Q: What does r²SCAN give for AgCd2InS4 (space group I-42m) (-1.5% biaxial strain in the (001) plane)?
A: The εzz (z normal to the (001) plane) is 2.252 %.

Q: What does r²SCAN give for CoMo (space group P4/mmm, #123) ((001) biaxial strain, ε = -2%)?
A: The εzz (z normal to the (001) plane) is 1.690 %.

Q: What does r²SCAN give for Co2TaMg (space group P4/mmm, #123) ((001) biaxial strain, ε = -0.8%)?
A: The εzz (z normal to the (001) plane) is 0.615 %.

Q: What does r²SCAN give for PbHgCu2S4 (space group I-42m, #121) ((001) biaxial strain, ε = -1%)?
A: The εzz (z normal to the (001) plane) is 1.397 %.

Task: estimate the r²SCAN result for RuCoNiAl3 (space group P4mm) (-1% biaxial strain in the (001) plane).
Answer: εzz (z normal to the (001) plane) 0.757 %

Task: estimate the r²SCAN result for ZnAuPd (space group I4mm, #107) ((001) biaxial strain, ε = +0.75%).
Answer: εzz (z normal to the (001) plane) -1.533 %

Q: What does r²SCAN give for Fe2Pt5Ni (space group I4/mmm, #139) ((001) biaxial strain, ε = -1.2%)?
A: The εzz (z normal to the (001) plane) is 1.397 %.

Task: estimate the HSE06 result for CaRuO4 (space group I41/a) (-0.5% biaxial strain in the (001) plane).
Answer: εzz (z normal to the (001) plane) 0.430 %

Q: What does r²SCAN give for kesterite CZTS ((001) biaxial strain, ε = +1.2%)?
A: The εzz (z normal to the (001) plane) is -1.502 %.

Q: What does r²SCAN give for MnRh2Al3 (space group P4/mmm) (-1.5% biaxial strain in the (001) plane)?
A: The εzz (z normal to the (001) plane) is 1.710 %.

Q: What does r²SCAN give for K2NiF4-type barium orthostannate ((001) biaxial strain, ε = +1.6%)?
A: The εzz (z normal to the (001) plane) is -1.102 %.

Q: What does r²SCAN give for Al4PAs3 (space group P-4m2) (+3% biaxial strain in the (001) plane)?
A: The εzz (z normal to the (001) plane) is -2.980 %.

Task: estimate the r²SCAN result for SnScMg2 (space group P4/mmm, #123) ((001) biaxial strain, ε = +1.2%).
Answer: εzz (z normal to the (001) plane) -0.619 %

Q: What does r²SCAN give for CaCo2SiSb (space group I4mm) (+1.2% biaxial strain in the (001) plane)?
A: The εzz (z normal to the (001) plane) is -1.294 %.

Q: What does r²SCAN give for InSc2YN4 (space group P4/mmm, #123) ((001) biaxial strain, ε = -1%)?
A: The εzz (z normal to the (001) plane) is 0.660 %.

Q: What does r²SCAN give for Mo7Ti (space group P4/mmm, #123) ((001) biaxial strain, ε = -3%)?
A: The εzz (z normal to the (001) plane) is 2.170 %.

Task: estimate the r²SCAN result for Pb4SSe2Te (space group P4/mmm) (+1% biaxial strain in the (001) plane).
Answer: εzz (z normal to the (001) plane) -0.167 %

Q: What does r²SCAN give for V2LuLaO8 (space group I-4m2, #119) ((001) biaxial strain, ε = +0.5%)?
A: The εzz (z normal to the (001) plane) is -0.273 %.

Q: What does r²SCAN give for InAgAt4 (space group I-4, #82) ((001) biaxial strain, ε = +0.8%)?
A: The εzz (z normal to the (001) plane) is -0.889 %.

Q: What does r²SCAN give for HfSiO4 (space group I41/amd) (-3% biaxial strain in the (001) plane)?
A: The εzz (z normal to the (001) plane) is 2.152 %.

Q: What does PBEsol give for HgBaAsH (space group P4/nmm, #129) ((001) biaxial strain, ε = -1%)?
A: The εzz (z normal to the (001) plane) is 1.983 %.

Task: estimate the r²SCAN result for CuAgPS4 (space group I-4, #82) ((001) biaxial strain, ε = -3%).
Answer: εzz (z normal to the (001) plane) 4.713 %

Task: estimate the HSE06 result for reidite (ZrSiO4) (space group I41/a) (+0.8% biaxial strain in the (001) plane).
Answer: εzz (z normal to the (001) plane) -0.727 %

Task: estimate the HSE06 result for AlGaBaSe4 (space group P4/nbm, #125) ((001) biaxial strain, ε = +1.5%).
Answer: εzz (z normal to the (001) plane) -0.513 %